DFT results

Q: What does r²SCAN with half a core hole give for an O atom (neighbours Zn at 1.89 Å (which has 4 O), Zn at 1.96 Å (4 O), In at 2.05 Å (4 O), In at 2.62 Å (6 O); 1.84 Å from the defect) at an O vacancy (charge +2; the missing O was bonded to 2 In, 1 Ga and 1 Zn; nearest metals Zn at 2.0 Å, In at 2.2 Å, Ga at 2.3 Å, In at 2.6 Å and Zn at 3.1 Å) in amorphous In-Ga-Zn-O (In:Ga:Zn = 4:2:3) (1 eV broadening, energies calibrated against the measured ZnO peak) (remark: such values missed their lab check; a learned potential made the glass)?
A: The onset of the O K-edge absorption (where the cross-section reaches 0.25 Mb) is 531.12 eV, the centroid of the O K-edge absorption (over 528 to 548 eV) is 538.35 eV, the peak energy of the O K-edge absorption (1st of 3 peaks) is 534.2 eV, the peak energy of the O K-edge absorption (2nd of 3 peaks) is 536.1 eV and the peak energy of the O K-edge absorption (3rd of 3 peaks) is 539.6 eV.

Task: estimate the r²SCAN+rVV10//rev-vdW-DF2 result for bond scission in SiBrI$_2$* yielding SiBrI* + I* on hexagonal MoSi$_2$(10$\bar{1}$1) terminated by Si atoms (remark: not checked against measurements; the surface itself rearranges).
Answer: reaction energy (each species adsorbed separately) -1.00 eV

Q: What does LAK give for Sc$_4$Ir$_7$Si$_6$ (Im$\bar{3}$m, #229) (r2SCAN lattice parameters and atomic positions)?
A: The mean Fermi velocity is 3.51 ×10⁵ m/s.

Q: What does HSE06 on r²SCAN geometries give for a Ga atom (neighbours O at 1.78, 1.84, 1.90 and 1.91 Å; nearest metal Ga at 2.92 Å; 4.43 Å from the defect) at an O vacancy (charge +1; the missing O was bonded to 3 Ga; nearest metals Ga at 1.5 Å, Ga at 1.9 Å, Ga at 2.2 Å, Ga at 3.2 Å and Ga at 3.6 Å) in gallium zinc oxide (amorphous, 5 Ga per 1 Zn) (remark: not checked against measurements; a learned potential made the glass; this method's Ga and In couplings were 30 to 70% too small in two measured radicals; the isotropic part lacks core polarization; this form is never the stable one in HSE06)?
A: The isotropic ⁶⁹Ga hyperfine coupling is 19.4 MHz, the principal ⁶⁹Ga hyperfine value (smallest in size) is 17.4 MHz, the principal ⁶⁹Ga hyperfine value (middle in size) is 18.0 MHz and the principal ⁶⁹Ga hyperfine value (largest in size) is 22.7 MHz.

Q: What does r²SCAN-D4//ωB97X-D3(BJ) give for the gas-phase ion-pair formation e⁻ + W(O)Me2 → W(O)Me⁺ + CH3⁻ + e⁻ (remark: not checked against measurements; a ground state's spin is unsure)?
A: The thermochemical threshold energy at 0 K is 10.75 eV.

Q: What does r²SCAN + T-matrix and Boltzmann transport give for an Al$_{C}$ center in diamond (carbon) (-1 charge state, 1 × 10²⁰ defects per cm³, excluding phonon scattering by free carriers) (remark: this method missed its lab check on dopants that give free carriers)?
A: The mean phonon-defect scattering rate (4 THz) is 0.26 ns⁻¹, the mean phonon-defect scattering rate (6 THz) is 1.6 ns⁻¹, the mean phonon-defect scattering rate (8 THz) is 7.4 ns⁻¹, the mean phonon-defect scattering rate (12 THz) is 310 ns⁻¹, the mean phonon-defect scattering rate (16 THz) is 160 ns⁻¹ and the mean phonon-defect scattering rate (24 THz) is 100 ns⁻¹.

Task: estimate the harmonic transition-state theory on r²SCAN+rVV10//rev-vdW-DF2 result for the reaction Ru(C6H6)(chd)* → Ru(cyclo[CCHCHCHCHCH])(chd)* + H* on Ru(0001) precovered with 7.5 O per nm² (1.59 nm² cell, chd: 1,3-cyclohexadiene) (remark: the same calculation in rev-vdW-DF2 missed its lab check on clean surfaces' barriers; the barrier may be too high, as the path starts above the reactants' lowest state; may be too fast, as any rise to the separated fragments isn't counted).
Answer: log10 of the forward rate constant in s⁻¹ (200 °C) 3.7, log10 of the forward rate constant in s⁻¹ (300 °C) 5.4 and log10 of the forward rate constant in s⁻¹ (400 °C) 6.6

Task: estimate the r²SCAN+rVV10 result for one CH4 molecule in methyl-terminated OSG (SiCOH) with Me/Si ≈ 0.67 (Si$_{27}$C$_{18}$O$_{45}$H$_{54}$ cell) (in one cell's bottleneck (nearest atom of the empty glass 1.98 Å from its center), at the TS, where the tightest contact is H···H at 2.02 Å) (remark: the glass is a bond-switching model; one of the path's saddles is unconfirmed, so the barrier may be too low).
Answer: harmonic wavenumber of the guest with the glass held still (highest mode) 3180 cm-1, harmonic wavenumber of the guest with the glass held still (2nd highest mode) 3160 cm-1, harmonic wavenumber of the guest with the glass held still (3rd highest mode) 3140 cm-1, harmonic wavenumber of the guest with the glass held still (4th highest mode) 3030 cm-1, harmonic wavenumber of the guest with the glass held still (5th highest mode) 1550 cm-1 and harmonic wavenumber of the guest with the glass held still (6th highest mode) 1540 cm-1